First-principles data

We ran r2SCAN on HSE06 geometries on interstitial Co in monoclinic HfO2 (P21/c) (charge 0, spin 1/2, about C1 symmetry, nucleus: Co with 4 O at 1.92 to 2.16 Å and 5 Hf at 2.60 to 2.75 Å, part of the defect and with the most spin) (remark: transition-metal guests' couplings missed their lab check; the orbital term is left out, and may be large; in a test radical the isotropic part was over 25% off the all-electron value) and found that its isotropic hyperfine coupling constant of ⁵⁹Co is -240 MHz and its anisotropic ⁵⁹Co hyperfine parameter b (A∥ = a + 2b) is 97.1 MHz.
We ran r2SCAN on HSE06 geometries on interstitial cobalt in 4H-silicon carbide (4H polytype, charge 0, spin 1/2, about Cs symmetry, nucleus: Co with 4 C at 1.94 to 2.03 Å and 6 Si at 2.20 to 2.32 Å, part of the defect and with the most spin) (remark: transition-metal guests' couplings missed their lab check; this charge is never the stable one; the orbital term is left out, and may be large; in a test radical the isotropic part was over 25% off the all-electron value) and found that its isotropic hyperfine coupling constant of ⁵⁹Co is -99.6 MHz and its anisotropic ⁵⁹Co hyperfine parameter b (A∥ = a + 2b) is -102 MHz.
We ran PBEsol on HSE06 geometries on interstitial cobalt in wurtzite gallium(III) nitride (charge +2, spin 3/2, about C3v symmetry, nucleus: Co with 3 N at 2.04 Å and 6 Ga at 2.32 to 2.58 Å, part of the defect and with the most spin) (remark: transition-metal guests' couplings missed their lab check; the orbital term is left out, and may be large) and found that its isotropic hyperfine coupling constant of ⁵⁹Co is -101 MHz and its anisotropic ⁵⁹Co hyperfine parameter b (A∥ = a + 2b) is 16.5 MHz.
When B on Si's site next to interstitial Co in diamond cubic Si (Fd-3m) (charge 0, spin 1, about C3v symmetry, nucleus: Co with 1 B at 2.17 Å and 9 Si at 2.44 to 2.79 Å, part of the defect and with the most spin) is calculated with DD-PBE0 on HSE06 geometries (remark: transition-metal guests' couplings missed their lab check; the orbital term is left out, and may be large), the isotropic hyperfine coupling constant of ⁵⁹Co is -113 MHz and the anisotropic ⁵⁹Co hyperfine parameter b (A∥ = a + 2b) is 6.42 MHz.
We ran HSE06 on a substitutional cobalt impurity at the indium site in bixbyite indium(III) oxide (Ia-3, cubic) (charge 0, spin 2, on the In site with 6 O at a mean 2.18 Å, about S6 symmetry, nucleus: Co with 6 O at 2.06 to 2.08 Å, part of the defect and with the most spin) (remark: transition-metal guests' couplings missed their lab check; the orbital term is left out, and may be large) and found that its isotropic hyperfine coupling constant of ⁵⁹Co is -174 MHz and its anisotropic ⁵⁹Co hyperfine parameter b (A∥ = a + 2b) is -45.5 MHz.